[r²SCAN] Si at a Σ = 13 (510)[001] symmetric tilt GB in face-centred cubic Al, Al substitutional site, 1.5 Å off the boundary plane, 1 solute/1.22 nm² (remark: this method missed its lab check): segregation energy from a substitutional site in bulk Al (negative if bound) = -0.31 eV